Calculated properties

With r2SCAN, we obtain for V_O + 2 Cl near the amorphous SiO2/amorphous InGaZnO4 interface, model 2 (d_int = 0.5 Å (in a-InGaZnO4, from interface #1)) (remark: one site in one model; includes a wider rearrangement of the stack; not checked against measurements) an E_bind(2 Cl) referenced to free atoms, positive for binding, q = 0 for both initial and final states of 7.33 eV.